First-principles data

At the LDA level, tetragonal Mg2AgGa8 (P4/mmm) shows a density of states within about 0.4 eV of the Fermi energy of 0.369 states/eV per atom.
According to HSE, In at the Ti position in D022 TiAl3 (1 in 16) has a density of states within about 0.4 eV of the Fermi energy of 0.341 states/eV per atom.
According to r²SCAN, Mn at the Cu position (site 2 of 2) in orthorhombic Ag5Cu3 (Pmm2) (1 in 12) has a density of states within about 0.4 eV of the Fermi energy of 0.288 states/eV per atom, a degree of spin polarisation around E_F of -6.60 %, a total magnetization of the cell of 4.281 μB and a maximum site-projected spin moment of 4.226 μB.
According to r²SCAN, W4MnCr7Ge2Si2 (Fmm2) has a density of states within about 0.4 eV of the Fermi energy of 0.574 states/eV per atom, a degree of spin polarisation around E_F of -23.97 %, a maximum site-projected spin moment of 2.687 μB and an excess enthalpy over a mechanical mixture of P4/mmm W2Mn4GeSi and P4/mmm W2Cr4GeSi of -0.889 meV/atom.
At the LDA level, Cl at the O position in cubic BaFeO3 (1 in 24) shows a density of states within about 0.4 eV of the Fermi energy of 0.314 states/eV per atom and a degree of spin polarisation around E_F of -35.85 %.
At the optPBE-vdW level, Bi at the Pt position in hexagonal Pt3In2 (P63/mmc) (1 in 24) shows a density of states within about 0.4 eV of the Fermi energy of 0.293 states/eV per atom.
At the HISS level, a neutral Ti-on-Mo antisite in tetragonal Ti2MoAu (P4/mmm) (32-atom cell) shows a density of states within about 0.4 eV of the Fermi energy of 0.607 states/eV per atom.
According to LDA, a neutral Sn self-interstitial in trigonal CuSnSb (P3m1) (27-atom cell) has a density of states within about 0.4 eV of the Fermi energy of 0.439 states/eV per atom.
At the HSE level, a neutral missing As atom (site 2 of 3) in tetragonal La2MnPt3As4 (P-4m2) (30-atom cell) (remark: not the ground state) shows a density of states within about 0.4 eV of the Fermi energy of 0.232 states/eV per atom, a degree of spin polarisation around E_F of 11.65 %, a total magnetization of the cell of 13.48 μB and a maximum site-projected spin moment of 4.237 μB.
At the GGA-PBEsol level, In at the Al position in tetragonal MoCo3Al2 (P4/mmm) (12.5% In) shows a density of states within about 0.4 eV of the Fermi energy of 0.627 states/eV per atom.
According to r²SCAN, a neutral Co-on-N antisite in orthorhombic Co2N (Pbcn) (24-atom cell) (remark: doubtful) has a density of states within about 0.4 eV of the Fermi energy of 0.802 states/eV per atom, a degree of spin polarisation around E_F of -28.42 %, a total magnetization of the cell of 9.29 μB and a maximum site-projected spin moment of 1.867 μB.
According to GGA-PBEsol, a neutral missing Sn atom (next to 2 S and 4 Te) in monoclinic HfSnS2Te2 (Cm) (36-atom cell) has a density of states within about 0.4 eV of the Fermi energy of 0.305 states/eV per atom.